DFT results

Q: What does DFT-PBE give for Cl6 Cs3 Lu1 (space group P21/c, No. 14)?
A: The calculated E_g^dir is 5.22 eV.

Q: What does r2SCAN+U+rVV10 give for F1 Fe1 O3 Sr2 (space group P4/nmm, No. 129)?
A: The largest local moment is 3.78 μ_B, the μ_0M is 0.00 T and the ferromagnetic stabilization energy relative to the lowest competing magnetic order is -221 meV per magnetic atom.